{"compound": "TlLaGeSe4", "space_group": "Pbca", "system": "V on Ge's site, in the growth that favours it most", "method": "r2SCAN+rVV10 with HSE06 band edges", "formation energy with the Fermi level at midgap [eV]": 0.66}
{"compound": "La3BiSe6", "space_group": "Cmc21", "system": "(010) surface, ending in Bi over 3 Se and 3 La", "method": "r2SCAN+rVV10", "Δz of surface Bi (positive away from the slab center) [angstrom]": -1.60}
{"compound": "CuTi₂O₅ (copper titanium oxide)", "space_group": "C2/c", "system": "(100) face, terminated by O over Ti, from the bulk band edges", "method": "hybrid DFT (HSE06)", "ionization potential (IP) [eV]": 7.41}
{"compound": "Be₀.₆₂₅Zn₀.₃₇₅SiN₂", "space_group": "Pna2₁", "system": "random substitutional alloy", "method": "DFT (r2SCAN)", "average first-neighbour Be–N interatomic distance [angstrom]": 1.82, "average first-neighbour Zn–N interatomic distance [angstrom]": 1.98}
{"compound": "In₃AgAs₂S₂", "space_group": "P4̄m2", "system": "(001) face, terminated by a half-occupied layer of Ag over S, from the bulk band edges", "method": "r2SCAN+rVV10", "ionization potential (IP) [eV]": 5.43}
{"compound": "CaMg4Si3", "space_group": "P4/mmm", "system": "(102) surface, ending in Mg over Si", "method": "DFT (r2SCAN)", "E_surf [J/m²]": 0.77}
{"compound": "Sr₂RhF₇ (strontium rhodium fluoride)", "space_group": "P2₁/c", "system": "(102̄) face, terminated by F over 2 F, F and F", "method": "DFT (r2SCAN)", "filled surface-state position with respect to the VB maximum [eV]": 0.42, "isotropic part of the surface stress tensor (positive for tension) [N/m]": 0.8}
{"compound": "La₄Al₂O₉ (lanthanum aluminum oxide)", "space_group": "P2₁/c", "system": "substitutional N on the O site, site 4e at 0.06 0.74 0.88, in the growth that favours it most", "method": "r2SCAN with HSE06 band edges", "charge-state +3 formation energy (EF at the VB maximum) [eV]": -2.29, "charge-state +2 formation energy (EF at the VB maximum) [eV]": -1.13, "charge-state 0 formation energy (EF at the VB maximum) [eV]": 2.06, "charge-state -1 formation energy (EF at the VB maximum) [eV]": 4.29}
{"compound": "cubic TaYBa₂O₆", "system": "vacant Ba site", "method": "r2SCAN with HSE06 band edges", "remark": "further charges may be stable; The perfect crystal gains by a distortion that a defect or a carrier set off in another calculation, so it is probably unstable at 0 K, and these numbers are for the undistorted form", "PL FWHM (300 K, electron capture, initial charge -1) [eV]": 0.69}
{"compound": "HgZn₂Te₃ (mercury zinc telluride)", "space_group": "Cc", "system": "(101) face, terminated by Te over HgZn₂Te", "method": "r2SCAN+rVV10", "surface energy γ̄ (mean of top and bottom surfaces) [J/m²]": 0.37, "directionally averaged mean tensile surface stress f [N/m]": 0.3}
{"compound": "MgSi2B12", "space_group": "Pnma", "system": "In on Si's site, site 4c at 0.08 0.25 0.87", "method": "r2SCAN with HSE06 band edges", "remark": "further charges may be stable", "number of unpaired electrons per defect of charge 0": 1, "number of unpaired electrons per defect of charge -1": 0.00}
{"compound": "Ba₅Si₂As", "space_group": "I4/mcm", "system": "neutral vacant Ba site, site 4c at 0 0 0, Ba-rich", "method": "DFT (r2SCAN)", "remark": "Another defect let the crystal relax to a form that is 6 meV per atom lower, so the crystal is unstable at 0 K, and these numbers are for the undistorted form", "E_f [eV]": 0.42}